DFT results

r²SCAN run on In2O3 [Pbcn], +0.75% uniaxial strain along [010] finished: wavenumber of the lowest-lying optical phonon at the Brillouin zone centre (negative if imaginary) = 96.44 cm^-1, average ε_∞ = 4.694, isotropically averaged refractive index n(λ → ∞) = 2.167 [measured: unstrained In2O3 (Ia-3): electronic permittivity = 3.95, refractive index = 1.95 (at 1250 nm)]